- orthorhombic Cd6SSe2Te3 (Pmm2), Te_Cd^{×} defect (site 1 of 4), 24-atom cell: LDA computed energy gap between occupied and unoccupied states 0.000 eV
- hexagonal Ba3Sr2Sb3 (P63/mcm), Ba_Sr^{×} defect, 32-atom cell: r2SCAN+D3(BJ) mean density of states in a window of roughly ±0.4 eV centred on EF 0.377 states/eV per atom
- trigonal Sc10Sn3Sb3 (P31m): rev-vdW-DF2 mean density of states in a window of roughly ±0.4 eV centred on EF 0.850 states/eV per atom
- HfZrSbAs (P-3m1), Zn substituting for As (next to 6 Zr), 1 in 8: HSE mean density of states in a window of roughly ±0.4 eV centred on EF 0.333 states/eV per atom
- La2GeS5 (Pbam), (100) surface, 7.7 Å film: GGA-PBEsol surface formation energy 0.52 J m⁻²
- (111)-oriented cubic Cs2NpBr6 surface (Fm-3m), 6.3 Å film: PET-OMat-S (machine-learned potential) surface formation energy 0.03 J m⁻²
- monoclinic Ba4PI5 (C2/m): PET-OMAD-S (machine-learned potential) lowest zone-centre optic mode frequency (negative when imaginary) 17.52 1/cm
- (11-20)-oriented rhombohedral Ga2AlB2As5 surface (R3m), 3.7 Å film: HSE ionization potential 5.88 eV
- Hf3Fe2Cu (P4/mmm), (110) surface, 8.7 Å film: HSE (remark: doubtful: it includes the strain energy of another functional's geometry) surface formation energy 2.29 J m⁻²
- orthorhombic Mo3CoNi2Si3 (Imm2): r²SCAN mean density of states in a window of roughly ±0.2 eV centred on EF 0.795 states/eV per atom
- tetragonal RuSn2 (I4/mcm), Y_Ru defect, 1 in 8: r²SCAN mean density of states in a window of roughly ±0.4 eV centred on EF 0.527 states/eV per atom
- (001)-oriented monoclinic Ca2W2N5 surface (C2/m), 11.4 Å film: PET-OMat-S (machine-learned potential) surface formation energy 0.60 J m⁻²